## ReMo2S5Te (Cm, #8)
r2SCAN+D3(BJ) results
calculated energy band gap: 0.00 eV

## PtSrGe3 (Fmm2, #42)
LDA results
calculated energy band gap: 0.00 eV
expt.: PtSrGe3 (BaNiSn3 type, I4mm): band gap 0 eV (a metal, no gap)